Computed values

Within DFT (PBEsol), a sheet of NbWTe4 (uniaxial strain of +0.75% in the sheet plane, transverse to the shortest primitive vector) is found to have an in-plane transverse strain of -0.214 %. Within DFT (PBE), Al3P2As [P3m1] is found to have a theoretical minimum direct band gap of 2.321 eV.